1. Li3CsS2 [#12]: HSE06 calculated Eg 4.21 eV